Computed values

[r2SCAN] amorphous-phase InGaZnO4, O atom (bonded to 2 In and 1 Zn; to 2 In, 1 Ga and 1 Zn without the defect; 2.51 Å from the defect) at an O vacancy (charge +2; the missing O was bonded to 2 In and 2 Ga; nearest metals Ga at 2.2 Å, In at 2.3 Å, Ga at 2.3 Å, In at 2.7 Å and Zn at 3.0 Å) (remark: not checked against measurements; a learned potential made the glass; includes a lasting rearrangement of the glass; without the cell's charged background, about 0.2 eV higher per unit of positive charge; with the core hole its sign may differ): O 1s XPS binding energy shift (initial-state approximation) referenced to the mean of all O sites in the defect-free film = -0.03 eV, initial-state chemical shift of the O 1s XPS binding energy from the same atom's defect-free value = -0.29 eV